Simulation summary

## arsenic atom replacing selenium in a free-standing 1T-PtSe2 monolayer
hybrid DFT (HSE06) results
remark: a charge is only barely stable; such values missed their lab check
ε(0/+1) − E_v: 0.02 eV
E_c − ε(0/+1): 1.96 eV
vacuum-aligned ε(+1/0): -6.11 eV

## wurtzite GaN (P63mc), Au on Ga's site, net spin 2 μB at charge 0 and 1 μB at charge -1
hybrid DFT (HSE06) results
ε(-1/0) − E_v: 1.53 eV
E_c − ε(-1/0): 1.69 eV

## free-standing 2H-WSe2 monolayer with W at the Se site
rev-vdW-DF2 results
remark: such values missed their lab check
ε(-1/0) − E_v: 1.15 eV
E_c − ε(-1/0): 0.45 eV
vacuum-aligned ε(0/-1): -4.16 eV

## α-CaF2, B atom occupying a F lattice site
r2SCAN with HSE06 band edges results
remark: the host's gap may be too narrow
ε(+1/+2) − E_v: 5.98 eV
E_c − ε(+1/+2): 3.46 eV
ε(0/+1) − E_v: 6.31 eV
E_c − ε(0/+1): 3.14 eV
ε(-1/0) − E_v: 6.90 eV
E_c − ε(-1/0): 2.55 eV

## low quartz (SiO2), Si interstitial, μ_tot(q = +2) = 0 μB, μ_tot(q = +1) = 1 μB, q = +1 in a metastable atomic configuration
hybrid DFT (HSE06) results
ε(+1/+2) − E_v: 4.86 eV
E_c − ε(+1/+2): 2.97 eV

## β-Si3N4, Al interstitial defect
r2SCAN with HSE06 band edges results
remark: a lower state may be missing; an unsure finite-size correction; a charge may not be stable; the host's gap may be too narrow
ε(+2/+3) − E_v: 1.52 eV
E_c − ε(+2/+3): 4.25 eV

## GeAsSe (Pnna), B on Se's site
hybrid DFT (HSE06) results
remark: a charge may not be stable
ε(-3/-1) − E_v: 2.20 eV
E_c − ε(-3/-1): 0.11 eV

## tausonite (TiSrO3), Li atom occupying a Sr lattice site
hybrid DFT (HSE06) results
remark: the host's gap is unsure; not checked against measurements
ε(-1/+1) − E_v: 0.69 eV
E_c − ε(-1/+1): 2.65 eV

## N2 on S's site in free-standing monolayer 2H-WS2
rev-vdW-DF2 results
remark: the same atoms are lower as another defect; such values missed their lab check
ε(0/+1) − E_v: 0.04 eV
E_c − ε(0/+1): 1.82 eV
vacuum-aligned ε(+1/0): -5.89 eV
ε(-1/0) − E_v: 1.81 eV
E_c − ε(-1/0): 0.05 eV
vacuum-aligned ε(0/-1): -4.12 eV

## S at the Sn site of monolayer SnS in its puckered, phosphorene-type phase (free-standing)
hybrid DFT (HSE06) results
remark: one charge is never the lowest in HSE06 (negative U); such values missed their lab check
ε(+1/+2) − E_v: 0.34 eV
E_c − ε(+1/+2): 1.89 eV
vacuum-aligned ε(+2/+1): -4.87 eV

## α-GeSe (Pnma), Zn interstitial defect
DD-RSH-CAM results
remark: a lower state may be missing; this method missed its lab check
ε(0/+2) − E_v: 0.69 eV
E_c − ε(0/+2): 0.60 eV

## Ni atom adsorbed on the surface of a freestanding 1T-HfS2 monolayer
rev-vdW-DF2 results
remark: such values missed their lab check
ε(0/+1) − E_v: 0.08 eV
E_c − ε(0/+1): 1.14 eV
vacuum-aligned ε(+1/0): -6.44 eV

## zinc-blende GaP (F-43m), interstitial N
G₀W₀@r2SCAN + r2SCAN relaxation energies results
remark: a lower state may be missing; not converged with the cell's size; not checked against measurements
ε(0/+1) − E_v: 0.52 eV
ε(-1/0) − E_v: 1.56 eV

## CuAu-ordered AlGaAs2 (P-4m2), Bi atom occupying a Ga lattice site, chemically ordered alloy
hybrid DFT (HSE06) results
remark: spin-orbit coupling matters here, and is left out
ε(+1/+2) − E_v: 0.39 eV
E_c − ε(+1/+2): 1.46 eV
ε(0/+1) − E_v: 0.87 eV
E_c − ε(0/+1): 0.98 eV

## 4H-SiC (P6_3mc), Mg atom occupying a Si lattice site, site 2a, first coordination shell 4 × C, average site–C distance 1.88 Å
hybrid DFT (HSE06) results
remark: the host's gap may be too narrow
ε(0/+1) − E_v: 0.29 eV
E_c − ε(0/+1): 2.85 eV

## baddeleyite-type HfO2, Mo interstitial defect, net spin moment: 1 μB for charge +1, 0 μB for charge 0
HISS results
remark: the spin is unsure; this method missed its lab check
ε(0/+1) − E_v: 5.23 eV
E_c − ε(0/+1): 1.35 eV

## ceria (CeO2) (Fm-3m), Ti on Ce's site
r2SCAN with HSE06 band edges results
remark: less sure for a partly filled d or f shell; r2SCAN misplaces the host's 4f levels; the host's gap may be too narrow; this method missed its lab check
ε(+3/+4) − E_v: 0.38 eV
E_c − ε(+3/+4): 3.25 eV
ε(+2/+3) − E_v: 0.90 eV
E_c − ε(+2/+3): 2.72 eV
ε(0/+2) − E_v: 1.33 eV
E_c − ε(0/+2): 2.29 eV

## Pb2ZrTiO6 (R3m), H on O's site, on the 9b site with 1 Ti + 1 Zr neighbours at a mean 2.05 Å
DD-RSH-CAM results
remark: the carriers may be the host's own; a charge may not be stable; this method missed its lab check
ε(-1/0) − E_v: 4.16 eV
E_c − ε(-1/0): 0.23 eV

## wurtzite ZnO (P6_3mc), Cu atom occupying a Zn lattice site, energetically preferred configuration in each charge state
hybrid DFT (HSE06) results
remark: not checked against measurements
ε(0/+1) − E_v: 0.19 eV
pressure coefficient of the (+1/0) transition level relative to the valence band maximum: -5 meV/GPa
pressure coefficient of E_C − ε(+1/0): 21 meV/GPa

## h-BN (P6_3/mmc), Se atom occupying a N lattice site
r2SCAN+rVV10 with HSE06 band edges results
remark: the host's gap may be too narrow; this method missed its lab check
ε(0/+1) − E_v: 3.77 eV
E_c − ε(0/+1): 1.74 eV
ε(-1/0) − E_v: 4.29 eV
E_c − ε(-1/0): 1.22 eV

## diamond (C), substitutional Ga, net spin moment: 2 μB for charge +1, 1 μB for charge 0
DD-r2SCAN results
ε(0/+1) − E_v: 0.21 eV
E_c − ε(0/+1): 5.38 eV

## sinoite (Si2ON2), Ru atom occupying a Si lattice site
hybrid DFT (HSE06) results
remark: less sure for a partly filled d or f shell; the carriers may be the host's own; a charge may not be stable; the host's gap may be too narrow
ε(-4/-3) − E_v: 6.27 eV
E_c − ε(-4/-3): 0.32 eV

## anosovite-type Ta3N5, F atom occupying a N lattice site, site 8f (3 × Ta, mean bond length 2.01 Å)
HSE06 + a hydrogenic model with r2SCAN's band mass results
ε(+1/+2) − E_v: 2.26 eV
E_c − ε(+1/+2): 0.01 eV
ε(0/+1) − E_v: 2.27 eV
E_c − ε(0/+1): 0.00 eV

## zinc-blende GeSi (F-43m), Sr on Si's site
G₀W₀@r2SCAN + r2SCAN relaxation energies results
remark: a charge may not be stable; not converged with the cell's size; not checked against measurements
ε(-2/-1) − E_v: 0.97 eV